Computed values

## the gas-phase dissociation NbOF⁻ → NbO + F⁻
ωB97M-V//ωB97X-D3(BJ) results
remark: not checked against measurements; a ground state's spin is unsure
dissociation energy at 0 K: 3.92 eV

## gas-phase elimination of atomic oxygen from ReO2(OH)⁺ yielding ReO(OH)⁺
ωB97M-V//ωB97X-D3(BJ) results
remark: not checked against measurements
dissociation energy at 0 K: 5.72 eV

## gas-phase reaction SiH(NCO)⁻ → Si(NCO) + H⁻
ωB97M-V//ωB97X-D3(BJ) results
remark: not checked against measurements
dissociation energy at 0 K: 3.47 eV

## gas-phase dissociation BEtCl⁺ → BCl⁺ + C2H5
ωB97M-V//ωB97X-D3(BJ) results
remark: not checked against measurements
dissociation energy at 0 K: 6.04 eV

## dissociation of gaseous CF2ClBr⁺ into CFClBr and F⁺
ωB97M-V//ωB97X-D3(BJ) results
remark: not checked against measurements
dissociation energy at 0 K: 11.38 eV

## gas-phase dissociation Co(CO)2(NO)(NCMe)⁺ → Co(CO)(NO)(NCMe) + CO⁺, NCMe: acetonitrile
ωB97M-V//ωB97X-D3(BJ) results
remark: not checked against measurements; spin-contaminated
dissociation energy at 0 K: 8.84 eV

## dissociation of gaseous HfF3(NH3)⁺ into HfF2(NH3) and F⁺
ωB97M-V//ωB97X-D3(BJ) results
remark: not checked against measurements; the spin-orbit correction may lower a closed shell slightly too much
dissociation energy at 0 K: 18.25 eV

## gas-phase dissociation MoCp(NO)⁻ → MoCp + NO⁻
ωB97M-V//ωB97X-D3(BJ) results
remark: not checked against measurements
dissociation energy at 0 K: 4.34 eV

## gas-phase reaction RhF2Cl⁻ → RhF2⁻ + Cl
ωB97M-V//ωB97X-D3(BJ) results
remark: not checked against measurements; a ground state's spin is unsure
dissociation energy at 0 K: 3.19 eV

## gas-phase dissociation InMe2(CH2Ph)⁺ → InMe(CH2Ph)⁺ + CH3
ωB97M-V//ωB97X-D3(BJ) results
remark: not checked against measurements
dissociation energy at 0 K: 1.47 eV

## gas-phase elimination of atomic fluorine from NbF2Cl⁺ yielding NbFCl⁺
ωB97M-V//ωB97X-D3(BJ) results
remark: not checked against measurements
dissociation energy at 0 K: 5.50 eV

## RuF2(CO)2⁺ → RuF2(CO)⁺ + CO (gas phase)
ωB97M-V//ωB97X-D3(BJ) results
remark: not checked against measurements
dissociation energy at 0 K: 1.48 eV